orthorhombic IrSi (No. 62), cleavage on the (010) plane, MnP-type structure, axes b < a < c / r2SCAN meta-GGA (remark: this method missed its lab check; r2SCAN probably overstates the clean faces' magnetism; leaves out plastic flow and lattice trapping) / Griffith K_Ic for the least tough crack-front direction 0.91 MPa m^0.5 / maximum Griffith mode-I fracture toughness over crack-front directions 0.97 MPa m^0.5
CoAl (Pm-3m), cleavage on the (211) plane / r2SCAN meta-GGA (remark: this method missed its lab check; leaves out plastic flow and lattice trapping) / Griffith K_Ic for the least tough crack-front direction 1.43 MPa m^0.5 / maximum Griffith mode-I fracture toughness over crack-front directions 1.45 MPa m^0.5